## CI3F3Si (space group C2/m), at 4.5 GPa
HSE06+D3 results
V/N: 22.5 Å³/atom

## RePt₃ (space group #194)
LDA results
theoretical energy band gap: 0.00 eV